Simulation summary

Q: What does PBEsol give for BaPt2Ni (R-3m)?
A: The density of states within about 0.2 eV of the Fermi level is 0.735 states/eV per atom, the mean Fermi velocity is 4.350 10⁵ m/s, the shear modulus (Hill average) is 32.86 GPa, the Young's modulus (Hill average) is 86.33 GPa, the elastic constant C11 is 216.3 GPa and the elastic constant C12 is 66.89 GPa.

Task: estimate the LDA+SOC result for tetragonal TaV2N3 (tantalum vanadium nitride) (P4/mmm, no. 123) (on the lattice of TaNb2N3).
Answer: density of states within about 0.2 eV of the Fermi level 1.073 states/eV per atom, largest spin moment on one atom 0.106 μB and largest orbital moment on one atom, in size 0.005 μB

Task: estimate the r2SCAN result for tetragonal CaLa2Zn intermetallic (P4mm, no. 99).
Answer: density of states within about 0.2 eV of the Fermi level 1.159 states/eV per atom, mean Fermi velocity 2.890 10⁵ m/s, Drude plasma energy (mean over directions) 3.606 eV, Drude plasma energy (in the basal plane) 3.797 eV, Drude plasma energy (along c) 3.188 eV and resistivity times mean free path, ρλ (mean over directions) 14.28 10⁻¹⁶ Ω m²

Task: estimate the WC result for orthorhombic palladium diantimonide (Pnnm, no. 58) (+2.4% uniaxial strain along [010]).
Answer: density of states within about 0.2 eV of the Fermi level 0.409 states/eV per atom, energy relative to the unstrained cell 5.662 meV/atom and uniaxial stress, positive in tension 2.955 GPa

Task: estimate the HSE06 result for tetragonal NiAuSn intermetallic (I4/mmm, no. 139) (+0.75% uniaxial strain along [100]).
Answer: density of states within about 0.2 eV of the Fermi level 0.446 states/eV per atom, energy relative to the unstrained cell 0.185 meV/atom and uniaxial stress, positive in tension 0.609 GPa

Q: What does HISS give for rhombohedral SrCu4P2 (strontium copper phosphide) (R-3m, no. 166)?
A: The density of states within about 0.2 eV of the Fermi level is 0.076 states/eV per atom.

Q: What does HSE06 give for Ge7C (Cm)?
A: The density of states within about 0.2 eV of the Fermi level is 0.070 states/eV per atom.

Task: estimate the HISS result for hexagonal CrPt5 intermetallic (P-62m, no. 189) (remark: not the ground state).
Answer: density of states within about 0.2 eV of the Fermi level 0.494 states/eV per atom, spin polarisation near the Fermi level 27.82 % and largest spin moment on one atom 3.594 μB

Task: estimate the r2SCAN result for trigonal Au2CrO2 (gold chromium oxide) (P-3m1, no. 164) (-1% biaxial strain in the (0001) plane) (remark: doubtful).
Answer: density of states within about 0.2 eV of the Fermi level 0.373 states/eV per atom

Task: estimate the optB88-vdW result for monoclinic Ge4Si3C (Pm, no. 6) (-3.6% biaxial strain in the (100) plane, other dimensions held).
Answer: density of states within about 0.2 eV of the Fermi level 0.146 states/eV per atom

Q: What does r2SCAN+SOC give for HfPt2Zn (P4/mmm)?
A: The density of states within about 0.2 eV of the Fermi level is 0.501 states/eV per atom.

Q: What does PBEsol give for hexagonal VMo3N4 (vanadium molybdenum nitride) (P-6m2, no. 187) (+2.4% shear strain between [0001] and [1-100])?
A: The density of states within about 0.2 eV of the Fermi level is 0.364 states/eV per atom, the energy relative to the unstrained cell is 4.305 meV/atom and the shear stress is 6.119 GPa.

Q: What does HSE06 give for tetragonal ZrGa2Ge (zirconium gallium germanide) (I4/mmm, no. 139)?
A: The density of states within about 0.2 eV of the Fermi level is 0.451 states/eV per atom and the mean Fermi velocity is 5.850 10⁵ m/s.

Q: What does LDA give for tetragonal ordered Ca0.5Sr1.5Zn (P4mm, no. 99) (on the lattice of BaSr3Zn2)?
A: The density of states within about 0.2 eV of the Fermi level is 0.779 states/eV per atom.

Task: estimate the SCAN+rVV10 result for BaZn2Sb (P4mm).
Answer: density of states within about 0.2 eV of the Fermi level 0.518 states/eV per atom and mean Fermi velocity 4.086 10⁵ m/s

Task: estimate the BEEF-vdW result for orthorhombic Mo2IrNi intermetallic (Pmmm, no. 47).
Answer: density of states within about 0.2 eV of the Fermi level 0.761 states/eV per atom and mean Fermi velocity 3.731 10⁵ m/s